formula; symmetry; system; functional; remark; result
zinc-blende GaP; -; Mn_Ga center, energetically preferred configuration in each charge state; DD-r²SCAN; not checked against measurements; "lowest principal value of the elastic dipole (positive if it expands the crystal) (charge 0) -2.2 eV; middle principal value of the elastic dipole (positive if it expands the crystal) (charge 0) 3.2 eV; highest principal value of the elastic dipole (positive if it expands the crystal) (charge 0) 3.2 eV"
gaseous IrCl(CO); -; name: carbonylchloroiridium; ωB97X-D3(BJ); -; "zero-point energy 0.251 eV; lowest harmonic wavenumber 51 cm-1; highest harmonic wavenumber 2159 cm-1"
slab model of the monoclinic HfO2 (011) surface (P21/c, free-standing, 8 cation layers); -; H2O coverage of 5 per 37 Å² on each side; r²SCAN on r²SCAN+rVV10 geometries; the same calculation in r2SCAN+rVV10 missed its lab check; "surface energy (mean of both faces, relative to the crystal and free H2O at 0 K) -0.79 J/m²; energy change from the bare film (per H2O taken up, negative if favorable) -1.184 eV"
the reaction H2O* → OH* + H* on Ru(10-11); -; -; optB88-vdW//rev-vdW-DF2; not checked against measurements; reaction energy (each species adsorbed separately) -0.76 eV
isolated Ni⁰–Ni⁰ atom pair; -; lowest electronic state found, unrestricted calculation; scalar-relativistic MP2; "less sure, as one determinant describes the pair poorly; unlike r2SCAN's"; net number of unpaired spins (1.6 Å apart) 0.00
F on O's site in amorphous In-Ga-Zn oxide (In:Ga:Zn = 2:1:3); -; at an O site originally bonded to Zn at 1.94 Å, Zn at 1.97 Å, In at 2.12 Å, In at 2.27 Å; DD-PBE0; "a learned potential made the glass; not checked against measurements; one site in one model"; "reaction energy of filling the O vacancy (negative if favourable) (from ½F2, charge 0 when empty and +1 when filled, Fermi level at the conduction band minimum) -3.89 eV; reaction energy of filling the O vacancy (negative if favourable) (from ½F2, charge +2 when empty and +1 when filled, Fermi level at the conduction band minimum) -4.25 eV"
bare C54-phase TiSi2(001); -; reaction MoF6 → MoF5* + F* (with further changes of bonds), at a gas pressure of 10 Pa, in a 1.57 nm² simulation cell; transition-state theory on r²SCAN+rVV10; "this method missed its lab check on sticking probabilities; a lower, reacted state exists; an upper limit; no saddle was found; the slab has a lower form"; log10 of the reaction probability per collision (250 °C) 0.0
the reaction CH3CH2CH2CH* → CH3CH2CH2C* + H* on Mo(110); -; -; optB88-vdW//rev-vdW-DF2; the same calculation in rev-vdW-DF2 missed its lab check; activation barrier from the adsorbed reactant 0.28 eV
IrAl; Pm-3m; unsupported (110) film with a thickness of 0.64 nm, made, 3 layers of atoms, upper face decorated with ordered oxygen adatoms (7.9 nm⁻²), J ∥ [1-10], T = 300 K; RPBE on rescaled r²SCAN geometries; not checked against measurements; "ballistic conductance per width (Fermi level shifted by -0.2 eV) 3.82 G₀/nm; ballistic conductance per width (Fermi level shifted by -0.1 eV) 4.05 G₀/nm; ballistic conductance per width (Fermi level shifted by +0.1 eV) 3.64 G₀/nm; ballistic conductance per width (Fermi level shifted by +0.2 eV) 3.45 G₀/nm"
(Li, Hf)-codoped w-AlN with Li on 2.08% and Hf on 4.17% of cation sites; -; zero external stress, random alloy modelled by one Al45Hf2LiN48 SQS; HSE06; -; longitudinal sound speed along c at open circuit 10.03 km/s
Sb adatom on freestanding monolayer 1T-SnSe2; -; -; rev-vdW-DF2; "depends on the cell's size; not checked against measurements"; formation energy when neutral (from solid Sb) 0.44 eV
CH3I adsorbed on Ni/Si-terminated NiSi(111); -; -; RPBE//rev-vdW-DF2; the same calculation in rev-vdW-DF2 missed its lab check; "adsorption energy (negative if bound) -0.04 eV; formation energy (against CH4(g), HI(g) and H2(g)) 0.69 eV"
Al3V; I4/mmm; Al on V's site paired with one V vacancy, D022 structure; PBEsol + transition-state theory with r²SCAN vibrations; "the same calculation in r2SCAN missed its lab check on diffusion in compounds; uses lower magnetic states in which it wasn't relaxed"; log10 of the defect's own diffusion coefficient in cm²/s at 300 °C (along c) -39.2
gas-phase ion-pair formation e⁻ + RhMe(CO) → RhMe⁻ + CO⁺ + e⁻; -; -; r²SCAN-D4//ωB97X-D3(BJ); not checked against measurements; thermochemical threshold energy at 0 K 15.36 eV
reaction intermediate for Si–O bond cleavage by H2PO4⁻ in the SiO2 cluster model Si(OH)F2-OSiH3 in aqueous solution; -; "3 further explicit waters, etchant at 1 mol/L, associative path; at this point: adduct"; B3LYP-D4/C-PCM; -; Si-O distance (bond to the leaving group) 1.652 Å
gas-phase dissociative electron attachment e⁻ + InMe(OtBu) → In(OtBu) + CH3⁻; -; -; B2GP-PLYP-D3(BJ)//ωB97X-D3(BJ); not checked against measurements; thermochemical threshold energy at 0 K 0.60 eV
amorphous Si3N4 with 4.3 NH2 and 4.3 NH per nm²; -; "HfCl4 adsorbed on a full inhibitor layer of acetylacetone (enol) (bound by Hacac + NH2* → C5H7O2* + NH3; 3.4 per nm²), 1.16 nm² cell"; ωB97M-V//r²SCAN+rVV10; "not checked against measurements; one patch of a glass that a learned potential made; the slab has a lower form"; molecular adsorption energy (negative if bound) -1.43 eV
aqueous reaction with reactants H2O2 and Si(SiH3)4 and products H2O and Si(SiH3)3(OSiH3); -; purely implicit solvation in pure water, undissociated molecules at 1 M; r²SCAN-D4/SMD//B3LYP-D4; checked against only a few measurements; Gibbs energy of reaction at 25 °C -451.6 kJ/mol
rutile-structured TiO2 with 1 strontium substituted for titanium and 1 missing oxygen atom per 8 formula units; -; most stable of the configurations tested, unstressed, monoclinic Cm, axes as in ideal rutile with a ≤ b; PBEsol; not checked against measurements; "lattice constant a 4.945 Å; lattice constant b 4.945 Å; lattice constant c 2.988 Å; volume per formula unit 35.92 Å³; largest deviation of a cell angle from 90° 10.4 degrees"
amorphous SiO2 with 4.1 Si-CH3 per nm²; -; "C atom (in a molecule with no bond to the surface; bonded to H and 2 C; one of 4 alike) of intact adsorbed benzotriazole, coverage 0.69 per nm²"; r²SCAN+rVV10; one small patch, and a learned potential made the glass; "bond length C-H 1.08 Å; shortest bond length C-C 1.38 Å; longest bond length C-C 1.41 Å; height above the adsorbate-free surface's top heavy atom -0.8 Å"
3C-SiC; -; B_C–B_Si, energetically preferred configuration in each charge state; DD-r²SCAN; not checked against measurements; "lowest principal value of the elastic dipole (positive if it expands the crystal) (charge -1, Fermi level at the valence band top) -2.4 eV; middle principal value of the elastic dipole (positive if it expands the crystal) (charge -1, Fermi level at the valence band top) -0.6 eV; highest principal value of the elastic dipole (positive if it expands the crystal) (charge -1, Fermi level at the valence band top) -0.6 eV"
short-circuited V(001)/PbTiO3(001)/V(001) capacitor with a tetragonal P4mm film; -; 16 cation planes thick, ending in TiO2 below and PbO above, bcc V strained to fit the film, abrupt single-domain model, polarized away from the top interface, at the interface that the polarization points toward; r²SCAN+rVV10; "not checked against measurements; the electrode is strained by up to 7.9%"; "areal density of contacts from the film's O to the electrode's V 13.3 per nm²; shortest length of contacts from the film's O to the electrode's V 1.99 Å; mean length of contacts from the film's O to the electrode's V 1.99 Å; areal density of contacts from the film's Ti to the electrode's V 33.2 per nm²; shortest length of contacts from the film's Ti to the electrode's V 2.71 Å; mean length of contacts from the film's Ti to the electrode's V 2.85 Å"
amorphous InGaZnO4; -; "O atom (bonded to 1 In and 3 Zn; 4.00 Å from the defect) at an O vacancy holding one H (charge +1; as H on metal; the missing O was bonded to 1 Ga and 2 Zn; nearest metals Ga at 1.7 Å, Zn at 2.2 Å, Zn at 2.3 Å, Ga at 3.2 Å and Ga at 3.4 Å)"; r2SCAN; "such values missed their lab check; a learned potential made the glass"; "quadrupole coupling C_Q of ¹⁷O -2.54 MHz; field-gradient asymmetry η 0.35"
the reaction BH2OC(CH3)(CHC(CH3)(O))* → acac* + BH2* on Ir(111); -; acac: acetylacetonate; rev-vdW-DF2; not checked against measurements; reaction energy (each species adsorbed separately) 0.42 eV